Ba(BrO3)2 (space group C2/c, monoclinic) by r2SCAN meta-GGA → conduction-band effective mass 1.60 m₀
LiFe3O4 (space group P-1, triclinic) by r2SCAN+U → conduction-band effective mass 7.20 m₀